We ran r²SCAN on Pt2SrZn9 (No. 141) and found that its wavelength (dip in reflectance) is 470 nm and its reflectance (dip in reflectance) is 54 %.